DFT-PBEsol predicts that a (100)-oriented surface of B1 O2 Se1 Y1 (Cmc2₁) (11.2 Å thick film) has an IP of 5.18 eV.